When a neutral C interstitial in MoZn7 in Fm-3m (32-atom cell, Mo-rich) is calculated with PBEsol, the formation enthalpy is 1.8 eV. When a neutral Si vacancy in SnSiS4 in P-4m2 (24-atom cell, from the pure elements) is calculated with PBE+D3(BJ), the formation enthalpy is 5.2 eV. We ran PBE+D3(BJ) on an In$_{Ga}^{0}$ center (site 2 of 2) in trigonal In$_2$GaN$_3$ in P3m1 (36-atom cell, chemical potentials of the pure elements) (remark: doubtful: it includes the strain energy of another functional's geometry) and found that its formation enthalpy is 0.9 eV. We ran SCC-DFTB+LJ (tight binding) on a C$_{i}^{0}$ center in orthorhombic carbon (C) in Fmmm (24-atom cell, chemical potentials of the pure elements) (remark: doubtful: it includes the strain energy of another functional's geometry) and found that its formation enthalpy is 8.4 eV. We ran LDA on a S$_{Se}^{0}$ center (site 1 of 2) in monoclinic Ge$_4$SSe$_2$Te in Pm (32-atom cell, chemical potentials of the pure elements) and found that its formation enthalpy is -0.3 eV. We ran revTPSS on a V$_{Ag}^{0}$ center in cubic AgY in Pm-3m (Y-rich limit, 32-atom supercell) (remark: doubtful: it includes the strain energy of another functional's geometry) and found that its formation enthalpy is 0.9 eV. We ran PBEsol on a V$_{Au}^{0}$ center in orthorhombic Pd$_2$Au in Immm (Au-rich limit, 27-atom supercell) and found that its formation enthalpy is 1.7 eV. We ran MACE-MPA-0 (machine-learned potential) on a V$_{O}^{0}$ center (4-fold site) in orthorhombic barium plumbate (BaPbO$_3$) in Imma (30-atom cell, chemical potentials of the pure elements) and found that its formation enthalpy is 1.4 eV.